According to GGA-PBE, Sc2RuSi2 (C2/m, no. 12) has a net magnetization of 0.0 μ_B/atom.

According to r²SCAN, Lu3IrAg2Al3 (P-62m, no. 189) has a net magnetization of 0.0 μ_B/atom.

According to GGA-PBE, alpha-GaF3 has a net magnetization of 0.0 μ_B/atom.

According to r2SCAN+U, Ba3MnAsF5 (P4/nmm, no. 129) has a net magnetization of 0.0 μ_B/atom.

According to GGA-PBE, LaCuAs (P6_3/mmc, no. 194) has a net magnetization of 0.0 μ_B/atom.

According to r2SCAN+D4, CuBr2 (C2/m, no. 12) has a net magnetization of 0.0 μ_B/atom.

According to HSE, Ac2AlTiO6 (I4/mmm) has a net magnetization of 0.0 μ_B/atom.

According to r2SCAN+U, KFePdF6 (Pmma) has a net magnetization of 0.0 μ_B/atom.